{"formula": "AsSCl", "sg": "#14", "xc": "rev-vdW-DF2", "density [g/cm³]": 3.29, "energy above competing phases [meV/atom]": -5}
{"formula": "NaTl2TaTe4", "sg": "#121", "xc": "r²SCAN+rVV10", "magnetic moment [μB/atom]": 0.0}
{"formula": "aurous chloride", "sg": "#141", "xc": "strained cells' stresses (r²SCAN+D4)", "longitudinal modulus, as AMSET was given it [GPa]": 26}
{"formula": "rock-salt lead monotelluride", "sg": "#225", "experiment": "bulk modulus 42.6 GPa (single crystal, 200 K, from single-crystal elastic constants)", "xc": "r²SCAN+rVV10", "bulk modulus [GPa]": 45}